1. Co3AgCu4 (P2/m): DFT-PBEsol net moment 0.6 μB/atom
2. Mo3Co2NiSi3 (P3m1), +1% uniaxial strain along [1-100]: DFT-r2SCAN volume 14 Å³/atom
3. TiNb3W3Al (R3), +1.5% [11-20] uniaxial strain: DFT-HSE06 density of states within about 0.2 eV of the Fermi level 0.395 states/eV per atom, energy relative to the unstrained cell 3.189 meV/atom, uniaxial stress, positive in tension 4.083 GPa
4. Mg3Hg4Se2Te5 (R3m): SevenNet-0 (machine-learned potential) (remark: without LO-TO splitting) top optical phonon 264 cm-1
5. Au2Ag6Bi (Immm), under 1.5 GPa: DFT-HSE06 calculated band gap 0.0 eV
6. MnFeF6 (R-3): MACE-MPA-0 (machine-learned potential) (remark: not the ground state; without LO-TO splitting) top optical phonon 572 cm-1
7. Y2Pt4CdGa (P-3m1): OFR2 density of states within about 0.2 eV of the Fermi level 0.427 states/eV per atom
8. ordered MoSe1.5Te0.5 (Cm): HSE06+D3(BJ) (remark: doubtful: it includes the strain energy of another functional's geometry) energy of formation -0.5 eV/atom
9. MoGe (Pnma): PET-MAD-S 1.6 (machine-learned potential) energy of formation 0.0 eV/atom
10. TaRhCoZn (F-43m): PBEsol+SOC calculated band gap 0.0 eV
11. Lu2ZnSi (P4/mmm): DFT-HSE06 mean Fermi velocity 5.761 10⁵ m/s
12. N2O (Pnma), under 8 GPa: GAM calculated smallest direct gap 5.737 eV
13. W8SiC3 (R-3m): DFT-PBEsol reflectance at 589 nm 51.02 %, refractive index at 193 nm 1.758
14. Mg3Y3Hg3TlIn2 (Imm2), strained +2.25% in shear between [010] and [001]: DFT-PBEsol density of states within about 0.4 eV of the Fermi level 0.328 states/eV per atom, energy relative to the unstrained cell 0.948 meV/atom, shear stress 0.601 GPa
15. AgSb2BiSe6, sheet: revTPSS hole mass (harmonic mean over directions) 0.265 m_e
16. Pt2Ni2AgRu3 (Pmm2): PET-OMat-S (machine-learned potential) energy relative to the I4mm order -66.84 meV/atom